Calculated properties

Compound & Space group & System & Functional & Calculated E$_{gap}$ [eV] \\
\hline
Ga5AlN4P2 & P3m1 & -3% biaxial strain in the (0001) plane & DFT (PBE) & 0.0 \\